Computed values

| Formula | Method | Remark | Formation energy when neutral (from graphite and α-S) [eV] |
|---|---|---|---|
| C replacing one S atom in isolated 1L pentagonal PdS2 | HSE06 | a hybrid suits the metal reservoir poorly; not checked against measurements | 2.77 |